First-principles data

At the DFT-HSE06 level, AgAuIn<sub>2</sub>Ni [P3m1] (remark: without LO-TO splitting) shows a highest optical phonon frequency at Γ of 204 cm-1.
According to r²SCAN+D3(BJ), S<sub>6</sub>SnTiZr [Cm] ((001) biaxial strain, ε = +1.6%) (remark: without LO-TO splitting) has a highest optical phonon frequency at Γ of 361 cm-1.
According to DFT-PBEsol, GaPtSr [P-6m2] (remark: without LO-TO splitting) has a highest optical phonon frequency at Γ of 212 cm-1.
According to DFT-r2SCAN, B<sub>2</sub>Ga<sub>5</sub>InSb<sub>8</sub> [R3m] (-3% [11-20] uniaxial strain, lateral dimensions fixed) (remark: without LO-TO splitting) has a highest optical phonon frequency at Γ of 552 cm-1.
At the DFT-PBEsol level, AuMg<sub>4</sub>Rh [P4/mmm] (remark: without LO-TO splitting) shows a highest optical phonon frequency at Γ of 343 cm-1.
At the DFT-r2SCAN level, ordered Cu<sub>5</sub>Sn<sub>0.5</sub>Ge<sub>0.5</sub> [C2/m] (remark: without LO-TO splitting) shows a highest optical phonon frequency at Γ of 240 cm-1.
At the DFT-PBEsol level, CsHO [Cmc2<sub>1</sub>] (remark: doubtful: two programs disagree under PBEsol; without LO-TO splitting) shows a highest optical phonon frequency at Γ of 3314 cm-1.
At the DFT-r2SCAN level, BaCa2SeO6 [R-3] (-2% biaxial strain in the (0001) plane) (remark: without LO-TO splitting) shows a highest optical phonon frequency at Γ of 718 cm-1.
According to PET-OMat-S (machine-learned potential), Fe<sub>4</sub>GeSi<sub>3</sub>Y<sub>2</sub> [Amm2] ((001) biaxial strain, ε<sub>∥</sub> = +2.4%, ε<sub>⊥</sub> = 0) (remark: without LO-TO splitting) has a highest optical phonon frequency at Γ of 390 cm-1.
According to DFT-PBEsol, BaPbSr [F-43m] (remark: without LO-TO splitting) has a highest optical phonon frequency at Γ of 92 cm-1.
At the DFT-r2SCAN level, titanium monotelluride [I4<sub>1</sub>md] (keeping the HfTe lattice) (remark: without LO-TO splitting) shows a highest optical phonon frequency at Γ of 206 cm-1.
At the HSE06+D3 level, mercuric oxide [P3<sub>2</sub>21] (+2.4% [0001] uniaxial strain, lateral dimensions fixed) (remark: without LO-TO splitting) shows a highest optical phonon frequency at Γ of 638 cm-1.
At the DFT-r2SCAN level, AuCdNi<sub>2</sub> [P4/mmm] (remark: without LO-TO splitting) shows a highest optical phonon frequency at Γ of 224 cm-1.
At the DFT-PBEsol level, CHfN<sub>3</sub>Ti<sub>3</sub> [P4/mmm] (remark: without LO-TO splitting) shows a highest optical phonon frequency at Γ of 721 cm-1.
According to r²SCAN+D3(BJ), InS<sub>3</sub>Sb [Cmc2<sub>1</sub>] (remark: without LO-TO splitting) has a highest optical phonon frequency at Γ of 319 cm-1.
At the PET-OMat-S (machine-learned potential) level, W2Ir3Zn [P4/mmm] (remark: without LO-TO splitting) shows a highest optical phonon frequency at Γ of 213 cm-1.